Simulation summary

When aqueous Si-P hydrolysis of the model cluster SiF3-PH2 (representing phosphorus-doped Si) (3 further explicit waters, in pure water, associative path) is calculated with DLPNO-CCSD(T)/CBS//B3LYP-D4 plus ωB97M-V/SMD solvation (remark: this method missed its lab check), the ΔG for forming the first intermediate, an adduct, from the separate reactants at 25 °C is 20.8 kJ mol⁻¹, the ΔG of the second intermediate vs. separated reactants (adduct, 25 °C) is 24.9 kJ mol⁻¹, the relative free energy of TS3 (2 H transfers, 25 °C, isolated reactants = 0) is 57.4 kJ mol⁻¹, the ΔG(INT3, adduct) vs. separated reactants at 25 °C is 10.3 kJ mol⁻¹, the Gibbs free energy change from the separated reactants to the fourth intermediate (an adduct) at 25 °C is -18.8 kJ mol⁻¹ and the free energy of TS5 with respect to the isolated reactants, Si-P rupture plus H transfer, 25 °C is -10.3 kJ mol⁻¹. We ran ωB97M-V/C-PCM//B3LYP-D4 on the aqueous scission of the indium–oxygen bond in In(OH)2(H2O)-OIn(OH)2(H2O) (a molecular model for In2O3) by HF in the presence of H3O⁺ (3 further explicit waters, etchant at 1 mol/L, its parts already together, a path on which the metal first binds the new group) (remark: this method missed its lab check; a structure keeps a stray imaginary mode; includes the metal's uptake of water; the metal may hold too few waters; forms with a further bridge, which can be much lower, were left out) and found that its Gibbs free energy of the first intermediate (bond intact, new non-water ligand on the metal) relative to the separated reactants at 25 °C is -188.3 kJ mol⁻¹. When the aqueous cleavage of the Si-O bond of Si(OH)F2-OH by water (3 further explicit waters, in pure water, associative path) is calculated with LC-ωPBE-D3(BJ)/SMD//B3LYP-D4 (remark: this method missed its lab check), the ΔG for forming the first intermediate, an adduct, from the separate reactants at 25 °C is 15.7 kJ mol⁻¹, the relative Gibbs energy of TS2 (hydrogen transfer, 25 °C, separated reactants as zero) is 26.1 kJ mol⁻¹, the ΔG of the second intermediate vs. separated reactants (adduct, 25 °C) is 26.6 kJ mol⁻¹, the free energy of the third activated complex (H transfer) relative to the sum of the individual reactant free energies at 25 °C is 26.0 kJ mol⁻¹ and the ΔG(INT3, adduct) vs. separated reactants at 25 °C is 16.4 kJ mol⁻¹.